DFT results

At the r2SCAN+rVV10 level, RbLi2ScBr6 [R-3] shows a NN Sc–Br separation of 2.65 Å, a NN Li–Br separation of 2.68 Å and a NN Rb–Br separation of 3.41 Å.
At the r2SCAN level, LiErSeS [R3m] shows a NN Er–S separation of 2.71 Å, a NN Li–S separation of 2.78 Å and a NN Li–Se separation of 2.78 Å.
According to r2SCAN+rVV10, Pb3Br5Cl [C2/m] has a NN Pb–Cl separation of 2.86 Å and a NN Pb–Br separation of 2.98 Å.
According to r2SCAN, Sr4PdTi3O12 [P-1] has a NN Ti–O separation of 1.94 Å, a NN Pd–O separation of 1.98 Å and a NN Sr–O separation of 2.60 Å.
According to r2SCAN, Ni4RuPt3 [C2/m] has a NN Ni–Pt separation of 2.58 Å and a NN Ni–Ru separation of 2.60 Å.
At the r2SCAN level, Y3NiZn3Ge2 [P-62m] shows a NN Ni–Zn separation of 2.62 Å, a NN Zn–Ge separation of 2.71 Å and a NN Y–Ni separation of 2.75 Å.
At the r2SCAN level, Ac2PaNpN6 [P21/c] shows a NN Np–N separation of 2.09 Å, a NN Pa–N separation of 2.23 Å and a NN Ac–N separation of 2.63 Å.
At the r2SCAN+U+rVV10 level, Tl6MnBr8 [Fm-3m] shows a NN Mn–Br separation of 2.73 Å and a NN Tl–Br separation of 3.26 Å.